DFT results

r²SCAN predicts that the cobalt interstitial in ordered PbZr0.5Ti0.5O3 (R3m, no. 160) (remark: this charge state isn't settled) has a Bader charge of the Co atom (defect charge -1) of 0.21 e.